With PBEsol on rescaled r2SCAN geometries, we obtain for the Mn_Al–F_Al pair (with F off-center) in aluminium (Al) [Fm-3m] (supercell size: 108 sites) (remark: not checked against measurements; takes r2SCAN's k-mesh correction, which is too large for this functional; may include binding to the vacancy beside F; may not be converged with the k-mesh; only an order of magnitude, with no vibrational entropy) a log₁₀ K_pair at 100 °C (dilute-limit equilibrium ratio of pair concentration to the product of isolated-solute concentrations, all per host atom) of 2.2 and a log₁₀ K_pair at 400 °C (dilute-limit equilibrium ratio of pair concentration to the product of isolated-solute concentrations, all per host atom) of 1.7.
Calculations on randomly distributed C interstitials in nickel monoaluminide (NiAl) [Pm-3m] (c = 2.8/100 per lattice site, initialized at the position found in a DFT site search) with r2SCAN on PBEsol geometries (remark: the interstitials may not be on their most stable site; many interstitials left their starting site) yield a density of states at the Fermi level of 0.35 states/(eV atom).